Calculated properties

At the rVV10 level, Nb4SeS [Imma] shows a bulk modulus B of 77 GPa.

At the DFT-r2SCAN level, tetragonal TiTa$_4$Mn$_5$ [P4/mmm] shows a bulk modulus B of 239 GPa.

At the SevenNet-l3i5 (machine-learned potential) level, rhombohedral InAl$_4$AsSb$_4$ [R3m] shows a bulk modulus B of 47 GPa.

At the PET-OMat-S (machine-learned potential) level, monoclinic ZrNiZn$_3$ [P2$_1$/m] shows a bulk modulus B of 106 GPa.

At the PET-OMAD-S (machine-learned potential) level, monoclinic Au$_8$Ga$_2$Sb [C2/m] shows a bulk modulus B of 117 GPa.

According to MACE-MPA-0 (machine-learned potential), Fe2Sb2SeS [P-1] has a bulk modulus B of 115 GPa.

According to SevenNet-0 (machine-learned potential), monoclinic La$_2$Zn$_3$Ga$_2$ [C2/m] has a bulk modulus B of 61 GPa.

At the PBEsol+D3(BJ) level, Ba2Sr2SeTe3 [Cmmm] shows a bulk modulus B of 39 GPa.

According to DFT-PBEsol, trigonal YGaGe [P3m1] has a bulk modulus B of 77 GPa.

According to DFT-PBEsol, triclinic KCN$_6$O$_2$ [P$\bar{1}$] has a bulk modulus B of 16 GPa.

According to MACE-MPA-0 (machine-learned potential), tetragonal Ta$_2$AlO$_6$ [P4$_2$/mnm] has a bulk modulus B of 236 GPa.

At the MACE-MPA-0 (machine-learned potential) level, Cs2IrClBr5 [I4mm] shows a bulk modulus B of 10 GPa.